DFT results

| crystal | symmetry | system | method | surface formation energy [J m⁻²] |
|---|---|---|---|---|
| Cd2ZnS2Se(100) | No. 119 | t_film = 8.1 Å | PBEsol | 0.4 |